First-principles data

Q: What does r2SCAN give for Ti2AlC MAX phase (-2% uniaxial strain parallel to [1-100])?
A: The unit cell dimension a is 3.012 Å, the unit-cell parameter c is 13.76 Å, the volumetric mass density is 4.091 g/cm³, the mean NN distance is 2.280 Å, the shortest C nearest-neighbour distance is 2.080 Å and the first-shell C bond distance (max.) is 2.102 Å.
Measurements on unstrained Ti2AlC (MAX phase, P63/mmc) find a = 3.04, c = 13.6 Å. Measurements on unstrained Ti2AlC (P63/mmc) find a density of 4.11 g/cm³ (theoretical density from lattice parameters).

Q: What does r2SCAN give for orthorhombic YCu2BiO2Se2 in Cmm2, orthorhombic (pressure: 10 GPa)?
A: The unit cell dimension a is 5.400 Å, the length of lattice vector b is 16.16 Å, the unit-cell parameter c is 8.438 Å, the volumetric mass density is 8.320 g/cm³, the mean NN distance is 2.339 Å and the shortest Y nearest-neighbour distance is 2.234 Å.

Q: What does r2SCAN give for rhombohedral SnPb4Se5 in R-3m, rhombohedral (-1.2% uniaxial strain parallel to [1-100])?
A: The unit cell dimension a is 4.311 Å, the unit-cell parameter c is 53.52 Å, the volumetric mass density is 7.709 g/cm³, the mean NN distance is 3.056 Å, the shortest Sn nearest-neighbour distance is 3.014 Å and the first-shell Sn bond distance (max.) is 3.026 Å.

Task: estimate the HSE06 result for Ag5Se2Cl in C2/m.
Answer: unit cell dimension a 7.031 Å, length of lattice vector b 7.158 Å, unit-cell parameter c 8.033 Å, volumetric mass density 6.700 g/cm³, mean NN distance 2.619 Å and lattice angle β of the conventional cell 116.1 deg